DFT results

HgZn3Cu2B2Se8 (C2, #5) by evGW0@r²SCAN -> calculated energy gap 1.36 eV
Ge11C (C2), (100) surface, 4.1 Å film by PBEsol -> specific surface energy 0.57 J/m²
α-tungsten trioxide (P4/ncc, #130), Pt replacing W, 1 of 8 replaced by WC -> total spin moment per cell 2 Bohr magnetons, maximum local spin moment 0.761 Bohr magnetons
VNaO2F2 (P21, #4), Pb replacing Na, 1 of 4 replaced by PBEsol -> substitution energy E_sub 1.73 eV
ZnCoTi2 (P4/mmm, #123), (110) surface, 10.6 Å slab by PBEsol -> workfunction 4.25 eV
LaPd4Se2 (P42/mnm), Ba substituting for La, 1 in 4 by PBEsol -> substitution energy E_sub 0.81 eV
Al2GaFe5 (I4/mmm, #139), neutral Fe vacancy (next to 8 Fe), 32 atoms per supercell, pure elements as reference by PBEsol -> ΔE_f 2.23 eV
Ca2MgS3 (P-3m1) by PET-OMat-S (machine-learned potential) -> elastic stiffness coefficient c44 42.62 GPa, ν_H 0.238, longitudinal wave velocity of the polycrystalline aggregate 6.640 km/s, polycrystalline shear wave velocity 3.893 km/s, Θ_D (elastic) 462.7 K
Ir6Ta7 (R-3m, #166), (10-11) surface, 13.4 Å slab by r2SCAN -> specific surface energy 2.96 J/m²
Cd2PbSe3 (C2/c, #15) by TM (remark: doubtful: it includes the strain energy of another functional's geometry) -> formation energy -0.52 eV per atom
Mo3Nb2Ta (Cmm2, #35) by r²SCAN+SOC (remark: doubtful: it includes the strain energy of another functional's geometry) -> formation energy -0.08 eV per atom
SnPd4Y2 (R-3m, #166), (10-11) surface, 7.7 Å slab by r2SCAN -> workfunction 3.23 eV
InAl3P2As2 (P3m1), neutral P-on-Al antisite (next to 4 P), 32-atom cell by PBEsol -> calculated HOMO-LUMO gap 0.043 eV
Ni3Sc2Si (P63/mmc, #194), neutral Sc vacancy, 36 atoms per supercell, pure elements as reference by PBEsol -> ΔE_f 2.23 eV
cubic double perovskite barium zinc tungstate, neutral Zn-on-Ba antisite, periodic cell with 30 atoms by HSE06@PBE -> calculated widest gap in the density of states around E_F 4.289 eV, calculated HOMO-LUMO gap 4.289 eV
ordered Sn0.0625Ge0.75Si0.1875 (Pm, #6), Al replacing Ge (site 9 of 12), 1 of 24 replaced by HSE06 (remark: doubtful: the cell isn't fully relaxed) -> calculated widest gap in the density of states around E_F 0.499 eV, calculated HOMO-LUMO gap 0.000 eV
WNbS3Te (Pmm2, #25), Ga replacing W (10-fold site), 1 of 4 replaced by HSE06 -> density of states within about 0.4 eV of the Fermi energy 0.216 states/eV per atom
CuZr4C2N (R-3m, #166), neutral N-on-C antisite, periodic cell with 32 atoms by r²SCAN+SOC (remark: doubtful: the cells may differ in a second way, such as a distortion that only some of them made, so their differences needn't come from the stated change) -> density of states within about 0.4 eV of the Fermi energy 0.439 states/eV per atom
Mg2AgGaSe4 (I-42m) by PBEsol -> B_0 53 GPa
Fe2Ni9Zn (P4/mmm), neutral Ni vacancy (site 4 of 4), 48-atom cell, from the pure elements by BEEF-vdW (remark: doubtful: it includes the strain energy of another functional's geometry) -> ΔE_f 1.26 eV
TlAgS2 (C2/m, #12) by r²SCAN-L -> density of states within about 0.4 eV of the Fermi energy 0.449 states/eV per atom
Al4CoGd2Ge2 (I4/mmm, #139), (001) surface, 9.7 Å slab by r2SCAN -> workfunction 2.64 eV
IrRu5V2 (Amm2, #38), neutral Ru-on-vanadium antisite (site 2 of 2), 32 atoms per supercell, pure elements as reference by r²SCAN+SOC -> ΔE_f 0.43 eV
CuCoRu (P-3m1, #164), (10-10) surface, 8.9 Å slab by HSE12 -> calculated energy gap 0.00 eV
Ga3Zn8Sr3 (P-1, #2) by HSE06 -> density of states within about 0.4 eV of the Fermi energy 0.343 states/eV per atom
Ga2Ag2Te3Se (Fmm2, #42) by r2SCAN -> average volume per atom 29.1 Å³ per atom
ZrHf2S4Se2 (C2, #5) by HSE06+D3 -> cell parameter a 6.357 Å, lattice constant b 11.00 Å, c 6.172 Å, ρ 5.650 g cm⁻³, mean nearest-neighbor separation 2.561 Å, β (conventional cell) 90.87 degrees
SnPdY (P31m, #157) by rev-vdW-DF2 -> density of states within about 0.4 eV of the Fermi energy 0.424 states/eV per atom
SnGeIn4Se8 (R3m, #160), neutral Sn-on-In antisite (6-fold site), periodic cell with 28 atoms by PBEsol -> density of states within about 0.4 eV of the Fermi energy 0.282 states/eV per atom
Sr3SiO (Pnma), (100) surface, 10.6 Å film by HSE06 -> specific surface energy 0.60 J/m²
LiScSi2O6 (C2/c), (001) surface, 10.1 Å film by HISS (remark: doubtful: it includes the strain energy of another functional's geometry) -> specific surface energy 1.43 J/m²
ilmenite-type lithium niobate (R-3, #148), Se replacing O, 1 of 24 replaced by LDA (remark: doubtful: it includes the strain energy of another functional's geometry) -> substitution energy E_sub 4.86 eV